Q: What does r2SCAN+rVV10 with HSE06 band edges give for the SiGe(110) (F-43m)/Y2O3(110) (Ia-3) interface?
A: The valence band offset Ev(SiGe) − Ev(Y2O3) is 3.66 eV and the conduction band offset Ec(SiGe) − Ec(Y2O3) is -1.02 eV.

Q: What does r2SCAN+rVV10 with HSE06 band edges give for a RuAl(111) (Pm-3m) contact on V2O5(001) (P21/m) (remark: this method failed a lab check: a barrier's change between two metals on one substrate)?
A: The n-type barrier height is 0.30 eV and the p-type barrier height is 2.53 eV.

Q: What does r2SCAN+rVV10 with HSE06 band edges give for F-43m DyNiSb(110) on I-42d ZnGeAs2(110) (remark: 4f levels left out)?
A: The valence band offset Ev(DyNiSb) − Ev(ZnGeAs2) is 0.07 eV and the conduction band offset Ec(DyNiSb) − Ec(ZnGeAs2) is -0.52 eV.

Task: estimate the r2SCAN result for Cu as an interstitial at the interface of Si0.5Ge0.5 on Si(110) (0.6×10¹⁴ per cm²) (remark: the alloy is an ordered stand-in).
Answer: dopant segregation energy (interface minus Si bulk) 0.01 eV and E(solute at interface) − E(solute in bulk Si0.5Ge0.5) -0.19 eV